{"formula": "Al2 Pt1", "sg": "P4/mmm, no. 123", "xc": "DFT-r2SCAN", "min. optical phonon freq. at Γ (imag. as negative) [cm^-1]": 144.0}
{"formula": "Fe1 Si2", "sg": "P4/mmm, no. 123", "case": "uniaxially strained by +0.75% along [100]", "xc": "PET-OMat-S (machine-learned potential)", "min. optical phonon freq. at Γ (imag. as negative) [cm^-1]": 212.8}
{"formula": "Ba1 O6 Sn1 Ti2", "sg": "I4mm, no. 107", "xc": "MACE-MPA-0+D3(BJ) (machine-learned potential)", "remark": "doubtful: it relaxed to a cell whose proportions differ from the given one's by over 8%", "min. optical phonon freq. at Γ (imag. as negative) [cm^-1]": 99.75}
{"formula": "SnHf3C2Ge2", "sg": "P3m1", "xc": "PET-OMat-S (machine-learned potential)", "min. optical phonon freq. at Γ (imag. as negative) [cm^-1]": -25.99}
{"formula": "Ni1 O1", "case": "atomically thin sheet, strained -2% along both in-plane axes", "xc": "rigid-ion Morse (force field)", "min. optical phonon freq. at Γ (imag. as negative) [cm^-1]": 501.6}
{"formula": "ordered Sn0.5Ge0.5O2", "sg": "Cmmm, no. 65", "xc": "AM05", "min. optical phonon freq. at Γ (imag. as negative) [cm^-1]": 58.35}
{"formula": "Al1 Co1 Cu1 Ir1", "sg": "F-43m, no. 216", "xc": "PET-OMat-S (machine-learned potential)", "min. optical phonon freq. at Γ (imag. as negative) [cm^-1]": 153.7}
{"formula": "F6 Li2 Ti1", "sg": "P42/mnm, no. 136", "case": "uniaxially strained by -1% along [100]", "xc": "DFT-PBE", "min. optical phonon freq. at Γ (imag. as negative) [cm^-1]": 76.64, "direction-averaged optical dielectric constant": 2.430, "orientationally averaged refractive index in the long-wavelength limit": 1.559}
{"formula": "Heusler TaRu2Al", "case": "under 5 GPa pressure", "xc": "PET-OMat-S (machine-learned potential)", "min. optical phonon freq. at Γ (imag. as negative) [cm^-1]": 176.8}
{"formula": "ordered HfGe0.5Si0.5O4", "sg": "Cmm2, no. 35", "xc": "MACE-MPA-0 (machine-learned potential)", "min. optical phonon freq. at Γ (imag. as negative) [cm^-1]": 102.0}
{"formula": "Mo1 Ti1", "sg": "Cmmm, no. 65", "xc": "DFT-r2SCAN", "min. optical phonon freq. at Γ (imag. as negative) [cm^-1]": 167.3}
{"formula": "Pb3ZrSn2O9", "sg": "Pmm2", "xc": "SevenNet-l3i5 (machine-learned potential)", "min. optical phonon freq. at Γ (imag. as negative) [cm^-1]": -57.96}